P-type conduction in Sr2TeS (R-3m) was studied in HSE06 + spin-orbit coupling, where its thermoelectric power (TEP) at 900 K with doping of 1e+18 per cubic centimetre equals 583 μV K⁻¹, its thermoelectric power (TEP) at 900 K with doping of 1e+19 per cubic centimetre equals 386 μV K⁻¹, its thermoelectric power (TEP) at 900 K with doping of 1e+20 per cubic centimetre equals 206 μV K⁻¹ and its thermoelectric power (TEP) at 900 K with doping of 1e+21 per cubic centimetre equals 90 μV K⁻¹.
Electrons in the conduction band of V2WO8 (Cm) was studied in HSE06 + spin-orbit coupling, where its thermoelectric power (TEP) at 900 K with doping of 1e+18 per cubic centimetre equals -736 μV K⁻¹, its thermoelectric power (TEP) at 900 K with doping of 1e+19 per cubic centimetre equals -538 μV K⁻¹, its thermoelectric power (TEP) at 900 K with doping of 1e+20 per cubic centimetre equals -339 μV K⁻¹ and its thermoelectric power (TEP) at 900 K with doping of 1e+21 per cubic centimetre equals -141 μV K⁻¹.
Holes in Ti7Sn3O20 (Cmmm) was studied in r2SCAN + spin-orbit coupling, where its thermoelectric power (TEP) at 900 K with doping of 1e+18 per cubic centimetre equals 712 μV K⁻¹, its thermoelectric power (TEP) at 900 K with doping of 1e+19 per cubic centimetre equals 513 μV K⁻¹, its thermoelectric power (TEP) at 900 K with doping of 1e+20 per cubic centimetre equals 317 μV K⁻¹ and its thermoelectric power (TEP) at 900 K with doping of 1e+21 per cubic centimetre equals 138 μV K⁻¹.
Electrons in the conduction band of cinnabar-type HgO was studied in HSE06 + spin-orbit coupling, where its thermoelectric power (TEP) at 900 K with doping of 1e+18 per cubic centimetre equals -659 μV K⁻¹, its thermoelectric power (TEP) at 900 K with doping of 1e+19 per cubic centimetre equals -461 μV K⁻¹, its thermoelectric power (TEP) at 900 K with doping of 1e+20 per cubic centimetre equals -262 μV K⁻¹ and its thermoelectric power (TEP) at 900 K with doping of 1e+21 per cubic centimetre equals -80 μV K⁻¹.
Holes in Mg2OS (Pmmn) was studied in HSE06 + spin-orbit coupling, where its thermoelectric power (TEP) at 900 K with doping of 1e+18 per cubic centimetre equals 707 μV K⁻¹, its thermoelectric power (TEP) at 900 K with doping of 1e+19 per cubic centimetre equals 509 μV K⁻¹, its thermoelectric power (TEP) at 900 K with doping of 1e+20 per cubic centimetre equals 310 μV K⁻¹ and its thermoelectric power (TEP) at 900 K with doping of 1e+21 per cubic centimetre equals 116 μV K⁻¹.
Within HSE06 + spin-orbit coupling, p-type conduction in cubic antiperovskite Ca3PN is found to have a thermoelectric power (TEP) at 900 K with doping of 1e+18 per cubic centimetre of 619 μV K⁻¹, a thermoelectric power (TEP) at 900 K with doping of 1e+19 per cubic centimetre of 422 μV K⁻¹, a thermoelectric power (TEP) at 900 K with doping of 1e+20 per cubic centimetre of 232 μV K⁻¹ and a thermoelectric power (TEP) at 900 K with doping of 1e+21 per cubic centimetre of 87 μV K⁻¹.
P-type conduction in Ag2CdGeTe2Se2 (C2) was studied in HSE06 + spin-orbit coupling, where its thermoelectric power (TEP) at 900 K with doping of 1e+18 per cubic centimetre equals 254 μV K⁻¹, its thermoelectric power (TEP) at 900 K with doping of 1e+19 per cubic centimetre equals 453 μV K⁻¹, its thermoelectric power (TEP) at 900 K with doping of 1e+20 per cubic centimetre equals 274 μV K⁻¹ and its thermoelectric power (TEP) at 900 K with doping of 1e+21 per cubic centimetre equals 127 μV K⁻¹.
Within r2SCAN + spin-orbit coupling, electrons in the conduction band of VSbO2F6 (P-1) (remark: The electrons are so heavy that they may hop rather than move in bands, which the calculation assumes) is found to have a thermoelectric power (TEP) at 900 K with doping of 1e+18 per cubic centimetre of -804 μV K⁻¹, a thermoelectric power (TEP) at 900 K with doping of 1e+19 per cubic centimetre of -605 μV K⁻¹, a thermoelectric power (TEP) at 900 K with doping of 1e+20 per cubic centimetre of -406 μV K⁻¹ and a thermoelectric power (TEP) at 900 K with doping of 1e+21 per cubic centimetre of -204 μV K⁻¹.
Within HSE06 + spin-orbit coupling, electrons in the conduction band of NaAlSi (P4/nmm) is found to have a thermoelectric power (TEP) at 900 K with doping of 1e+18 per cubic centimetre of 57 μV K⁻¹, a thermoelectric power (TEP) at 900 K with doping of 1e+19 per cubic centimetre of 56 μV K⁻¹, a thermoelectric power (TEP) at 900 K with doping of 1e+20 per cubic centimetre of 46 μV K⁻¹ and a thermoelectric power (TEP) at 900 K with doping of 1e+21 per cubic centimetre of -60 μV K⁻¹.
P-type conduction in HfAuGa (P-6m2) was studied in r2SCAN + spin-orbit coupling (remark: The undoped crystal's own electrons and holes change the coefficient by 10 μV/K or more up to 10²¹ per cm³ at 300 K, up to 10²¹ at 600 K and up to 10²¹ at 900 K, and the second set's often at heavier doping and lower temperature too. Those values, of which some even have their sign reversed, hang on the overlap, and on giving electrons and holes the same relaxation time. HSE06 gives these bands no gap), where its thermoelectric power (TEP) at 900 K with doping of 1e+18 per cubic centimetre equals -14 μV K⁻¹, its thermoelectric power (TEP) at 900 K with doping of 1e+19 per cubic centimetre equals -14 μV K⁻¹, its thermoelectric power (TEP) at 900 K with doping of 1e+20 per cubic centimetre equals -13 μV K⁻¹ and its thermoelectric power (TEP) at 900 K with doping of 1e+21 per cubic centimetre equals 2 μV K⁻¹.
Electrons in the conduction band of alpha-GeTe (R3m) was studied in r2SCAN + spin-orbit coupling (remark: The undoped crystal's own electrons and holes change the coefficient by 10 μV/K or more up to 10¹⁸ per cm³ at 600 K and up to 10¹⁹ at 900 K, and the second set's often at heavier doping and lower temperature too. Those values hang on the gap, and on giving electrons and holes the same relaxation time. r2SCAN usually makes a gap too narrow. HSE06 gives these bands a gap of 0.61 eV), where its thermoelectric power (TEP) at 900 K with doping of 1e+18 per cubic centimetre equals -44 μV K⁻¹, its thermoelectric power (TEP) at 900 K with doping of 1e+19 per cubic centimetre equals -263 μV K⁻¹, its thermoelectric power (TEP) at 900 K with doping of 1e+20 per cubic centimetre equals -303 μV K⁻¹ and its thermoelectric power (TEP) at 900 K with doping of 1e+21 per cubic centimetre equals -179 μV K⁻¹.
P-type conduction in KAsO2 (Pbcm) was studied in HSE06 + spin-orbit coupling (remark: The holes are so heavy that they may hop rather than move in bands, which the calculation assumes), where its thermoelectric power (TEP) at 900 K with doping of 1e+18 per cubic centimetre equals 862 μV K⁻¹, its thermoelectric power (TEP) at 900 K with doping of 1e+19 per cubic centimetre equals 663 μV K⁻¹, its thermoelectric power (TEP) at 900 K with doping of 1e+20 per cubic centimetre equals 465 μV K⁻¹ and its thermoelectric power (TEP) at 900 K with doping of 1e+21 per cubic centimetre equals 266 μV K⁻¹.
Within r2SCAN + spin-orbit coupling, electrons in the conduction band of SrInAlTe4 (P4/nbm) (remark: The undoped crystal's own electrons and holes change the coefficient by 10 μV/K or more up to 10¹⁸ per cm³ at 900 K, and the second set's often at heavier doping and lower temperature too. Those values hang on the gap, and on giving electrons and holes the same relaxation time. r2SCAN usually makes a gap too narrow. HSE06 gives these bands a gap of 1.27 eV) is found to have a thermoelectric power (TEP) at 900 K with doping of 1e+18 per cubic centimetre of -489 μV K⁻¹, a thermoelectric power (TEP) at 900 K with doping of 1e+19 per cubic centimetre of -307 μV K⁻¹ and a thermoelectric power (TEP) at 900 K with doping of 1e+20 per cubic centimetre of -154 μV K⁻¹.
Within HSE06 + spin-orbit coupling, electrons in ZnBeSe2 (I-42d) is found to have a thermoelectric power (TEP) at 900 K with doping of 1e+18 per cubic centimetre of -595 μV K⁻¹, a thermoelectric power (TEP) at 900 K with doping of 1e+19 per cubic centimetre of -399 μV K⁻¹, a thermoelectric power (TEP) at 900 K with doping of 1e+20 per cubic centimetre of -221 μV K⁻¹ and a thermoelectric power (TEP) at 900 K with doping of 1e+21 per cubic centimetre of -96 μV K⁻¹.
Electrons in AgBiMo2O8 (I-4m2) was studied in r2SCAN + spin-orbit coupling, where its thermoelectric power (TEP) at 900 K with doping of 1e+18 per cubic centimetre equals -759 μV K⁻¹, its thermoelectric power (TEP) at 900 K with doping of 1e+19 per cubic centimetre equals -561 μV K⁻¹, its thermoelectric power (TEP) at 900 K with doping of 1e+20 per cubic centimetre equals -363 μV K⁻¹ and its thermoelectric power (TEP) at 900 K with doping of 1e+21 per cubic centimetre equals -167 μV K⁻¹.
P-type conduction in Ag2In2TeSe3 (C2) was studied in r2SCAN + spin-orbit coupling (remark: The undoped crystal's own electrons and holes change the coefficient by 10 μV/K or more up to 10¹⁸ per cm³ at 600 K and up to 10¹⁹ at 900 K, and the second set's often at heavier doping and lower temperature too. Those values, of which some even have their sign reversed, hang on the gap, and on giving electrons and holes the same relaxation time. r2SCAN usually makes a gap too narrow. HSE06 gives these bands a gap of 0.85 eV), where its thermoelectric power (TEP) at 900 K with doping of 1e+18 per cubic centimetre equals -147 μV K⁻¹, its thermoelectric power (TEP) at 900 K with doping of 1e+19 per cubic centimetre equals 274 μV K⁻¹, its thermoelectric power (TEP) at 900 K with doping of 1e+20 per cubic centimetre equals 281 μV K⁻¹ and its thermoelectric power (TEP) at 900 K with doping of 1e+21 per cubic centimetre equals 130 μV K⁻¹.